Calculated properties

orthorhombic InN (indium nitride) (space group Pnma, no. 62); r²SCAN with the gap of HSE06, with independent particles; extinction coefficient κ of the film at a wavelength of 193 nm 1.20; optical constant n of the film at a wavelength of 193 nm 2.05
tetragonal TlCuS (space group P4/nmm, no. 129), temperature: 900, bands: hse06, carriers: electrons, doping: 19; strained cells' stresses (r²SCAN); longitudinal (P-wave) modulus fed into AMSET 39 GPa
tetragonal CsBa2NiO4 (space group P4/mbm, no. 127); r²SCAN+U; density 5.58 g/cm^3; E_hull (compound itself excluded from the hull) 127 meV atom⁻¹
(101)-oriented tetragonal TaGeSi surface (space group I4mm, no. 107); r²SCAN; surface energy γ 1.95 J m-2
monoclinic LaRh3O6 (space group C2/m, no. 12); r²SCAN; incompressibility 140 GPa
orthorhombic KCdAs (space group Pbca, no. 61); r²SCAN; formation enthalpy -0.48 eV per atom
GaP (gallium phosphide), temperature: 300, bands: hse06, carriers: holes, doping: 19; strained cells' levels (r²SCAN, without spin-orbit coupling); hole deformation potential 2.4 eV
orthorhombic Ga4BiSb3 (space group Pmn21, no. 31); r²SCAN; elastic shear modulus 32 GPa; modulus of elasticity 79 GPa
hexagonal Be4MoO7 (space group P63mc, no. 186), temperature: 300; HSE06; BTE-predicted c-direction phonon thermal conductivity κ_ph at room temperature in HSE06 29.17 W m⁻¹ K⁻¹
(001)-oriented tetragonal Pr4W8Si8C3 surface (space group P4/mmm, no. 123), same orientation, cut at a different position; r²SCAN; surface energy γ 1.67 J m-2
(010)-oriented orthorhombic CrAlGe surface (space group Fdd2, no. 43); r²SCAN; WF 4.17 eV
Mg3Ti2AlB12 (space group P6mm); r²SCAN; elastic shear modulus 156 GPa; modulus of elasticity 367 GPa